Simulation summary

crystal & symmetry & case & lab value & method & remark & net moment [μB/atom] \\
\hline
FeB-type manganese monoboride & - & - & saturation moment per atom = 0.96 μB (extrapolated to 0 K) & DFT-PBE & - & 0.89 \\
orthorhombic LaMnCo & Imma, orthorhombic & +3% biaxial strain in the (001) plane & - & LAK & - & 1.27 \\
CdMnPI & Cm & - & - & optB86b-vdW & - & 0.00 \\
Cd4NiO5 & R-3m & - & - & DFT (r2SCAN) & - & 0.20 \\
MoMn3Ge4 & R3 & - & - & DFT-PBE & - & 0.84 \\
monoclinic MnFe$_3$ & P2/m, monoclinic & - & - & DFT-PBE & - & 1.83 \\
orthorhombic Cr$_2$OSCl$_2$ & Pmm2, orthorhombic & on the lattice of Cr2OSBr2 & - & r²SCAN+rVV10 & - & 1.00 \\
Co3Pd2 & I4/mmm & spins ferromagnetic & - & DFT-PBEsol & - & 1.18 \\
orthorhombic ZrCoGa$_4$ & Cmcm, orthorhombic & - & - & DFT-PBE & - & 0.00 \\
Mn2SeSO8 & Amm2, orthorhombic & - & - & PBE+U & - & 0.83 \\
tetragonal Sr$_2$NiTeO$_6$ & I4/m, tetragonal & +1% uniaxial strain along [001], other dimensions held & - & DFT (r2SCAN) & not the ground state & 0.20 \\
orthorhombic cobalt monosilicide & Pnma, orthorhombic & - & - & DFT-PBEsol & - & 0.09 \\
hexagonal VNbS$_2$Se$_2$ & P-6m2, hexagonal & at 1.5 GPa & - & WC & - & 0.14 \\
tetragonal Cu$_2$MnGaSe$_4$ & I-4, tetragonal & -0.8% biaxial strain in the (001) plane & - & DFT-PBEsol & - & 0.50 \\
monoclinic CrPtS$_4$ & P2/m, monoclinic & - & - & rev-vdW-DF2 & - & 0.40 \\
orthorhombic Gd$_5$Cu$_2$In$_3$ & Cmcm, orthorhombic & - & - & PBE+U & - & 3.78 \\